DFT results

indium monosulfide in P63/mmc was studied in HSE06+D3, where its E_form equals -0.63 eV per atom. Experimentally, InS (Pnnm) has a formation enthalpy of -133.9 kJ/mol (298 K). Within r2SCANh, Cu2HgSnTeSe3 in Cm is found to have an E_form of -0.33 eV per atom.